With DFT-r2SCAN, we obtain for the (01-18) surface of Ti2BO (R-3m) a surface energy of 1.91 J/m2.
With r2SCANh, we obtain for Al$_{2}$PtRh$_{2}$Ta$_{3}$Sb (I-4m2) a calculated band gap of 1.05 eV.
With G0W0 with the Wannier-Mott model (from r2SCAN), we obtain for Be$_{4}$ZnSe$_{5}$ (P2$_{1}$) (remark: with the binding by the Wannier-Mott model) an energy of the lowest direct exciton by G0W0 and the Bethe-Salpeter equation of 4.84 eV.
Calculations on Ag2BeSiTe4 (I-4) with DFT-r2SCAN yield a shear modulus of 20 GPa and a Young's modulus of 53 GPa.
With r2SCAN+rVV10, we obtain for the (100) surface of AgI (P4/nmm) (remark: perhaps lowered by a distortion) a surface energy of 0.28 J/m2.
Calculations on SnHgAg$_{2}$Te$_{4}$ (P3m1) with r2SCAN+rVV10 yield a density of 7.26 g/cm³, an energy above competing phases of 83 meV/atom, a cohesive energy of 2.65 eV/atom and a states at Fermi level of 0.42 per eV per atom.
With DFT-r2SCAN, we obtain for Pd3B (R-3c) a net magnetic moment of 0.00 μB/atom.
Calculations on V$_{4}$Li$_{3}$B$_{10}$F$_{2}$ (R-3m) with DFT-PBEsol yield a formation energy of -1.14 eV/atom.
With RPA, on RPBE's structures, we obtain for the (10-14) surface of VTiC$_{2}$ (R-3m) (sites: 1) an adsorption energy of H in the RPA of 0.00 eV, an adsorption energy of S in the RPA of -0.81 eV and an adsorption energy of H less that of S in the RPA of 0.81 eV.
With DFT-r2SCAN, we obtain for the (100) surface of cubic spinel Ge$_{3}$N$_{4}$ a surface energy of 1.92 J/m2.
Calculations on Al$_{2}$Ni$_{3}$ (I4/mmm) with DFT-r2SCAN yield a formation energy of -0.54 eV/atom.
With DFT-HSE06, we obtain for WLaCaLiO$_{6}$ (P-1) a calculated least direct gap of 4.83 eV.
With r2SCAN+U, we obtain for Ta$_{2}$NiO$_{6}$ (Pbcn) a calculated least direct gap of 3.46 eV and a calculated band gap with spin-orbit coupling of 3.27 eV.
Calculations on Cs2MgCdF6 (Fm-3m) with DFT-r2SCAN yield a net magnetic moment of 0.00 μB/atom.
Calculations on NiMoPS2 (P3m1) with DFT-r2SCAN yield a volume of 16.5 Å³/atom.
Calculations on BeSiP2 (I-42d) with DFT-r2SCAN yield a net magnetic moment of 0.00 μB/atom.
Calculations on Al$_{2}$Cd$_{2}$S$_{5}$ (P-3m1) with DFT-r2SCAN yield a net magnetic moment of 0.00 μB/atom.
With DFT-r2SCAN, we obtain for ScKO$_{2}$ (Pna2$_{1}$) a formation energy of -2.93 eV/atom.
Calculations on BiY$_{3}$O$_{7}$ (P-1) with DFT-r2SCAN yield a formation energy of -3.00 eV/atom.
With DFT-r2SCAN, we obtain for Ba2VN3 (Cmce) a density of 5.51 g/cm³, an energy above competing phases of -181 meV/atom and a cohesive energy of 5.14 eV/atom.
Calculations on Sn2GeO4 (P42/mbc) with DFT-r2SCAN yield a density of 6.03 g/cm³, an energy above competing phases of 61 meV/atom and a cohesive energy of 4.65 eV/atom.
Calculations on the (211) surface of Al$_{4}$MgBaCSe$_{6}$ (F-43m) with DFT-r2SCAN yield a surface energy of 0.81 J/m2.
With r2SCAN+U, we obtain for NiMgLa$_{2}$O$_{6}$ (C2/m) a density of 6.65 g/cm³ and an energy above competing phases of -9 meV/atom.
Calculations on BePt$_{2}$ (P-3m1) with r2SCAN+rVV10 yield a density of 16.96 g/cm³, an energy above competing phases of 75 meV/atom, a cohesive energy of 5.88 eV/atom and a states at Fermi level of 0.33 per eV per atom.